Calculated properties

A nearest-neighbor Mg$_\text{Hf}$–Ta$_\text{Hf}$ pair in baddeleyite-type HfO$_{2}$ (global-minimum configuration found for each charge state) was studied in r2SCAN (remark: not checked against measurements), where its P$_{min}$ (q = -1, E$_{F}$ at VBM), lowest principal value of the elastic dipole tensor P$_{ij}$ (P > 0 for expansion) equals -8.4 eV, its intermediate principal component of the defect elastic dipole in charge state -1, Fermi energy at the valence-band maximum, positive for a defect that expands the host equals -4.6 eV and its largest principal value of the elastic dipole tensor in charge state -1 with the Fermi level at the VBM (positive for lattice expansion) equals -1.2 eV.